Crystal & Space group & Case & Theory & Result \\
\hline
HgBa2Ca2Cu3O8 & P4/mmm & +0.75% biaxial strain in the (100) plane & DFT (PBE) & DOS within ~0.4 eV of EF 0.144 states/eV per atom \\
BVC₂ & R3m & - & MACE-MPA-0 (machine-learned potential) & elastic stiffness coefficient c11 283.0 GPa; elastic stiffness coefficient c12 128.8 GPa; elastic stiffness coefficient c13 100.4 GPa; elastic stiffness coefficient c33 321.4 GPa; elastic stiffness coefficient c44 -22.89 GPa \\